DFT results

formula; symmetry; system; functional; remark; energy of substitution [eV]
LaPt2Zn; P63/mmc; In substituting for Zn (site 1 of 3), 1 in 6; PET-MAD-S 1.6 (machine-learned potential); -; 0.46
Ga3In3PAs5; No. 146; silicon replacing indium (Si_In) (site 3 of 3), 1 of 12 replaced; DFT-PBEsol; doubtful; 0.47